Simulation summary

gallium monoarsenide (GaAs), titanium interstitial, total magnetization (μB): 2 for q = +2, 3 for q = +1 by r2SCAN + one-dimensional multiphonon theory with HSE06 coupling (remark: other routes probably dominate; such values missed their lab check badly, and real capture can be far faster) → direct non-radiative multiphonon capture cross-section for electrons at 300 K, defect initially in charge state +2 5.8e-24 cm²